Simulation summary

PET-OMat-S (machine-learned potential) predicts that Fe8RuNi in P3m1 has a lowest optical phonon at the zone centre (negative if imaginary) of 54.61 cm⁻¹. LAK gives HfTaO4 in P4/nmm a density of states within about 0.4 eV of the Fermi level of 0.670 states/eV per atom. r2SCAN gives InGaAl4Sb2As4 in C2/m an energy of formation of -0.10 eV per atom. PBEsol predicts that AuSb3O6 in P2/m has a bulk modulus of 81 GPa.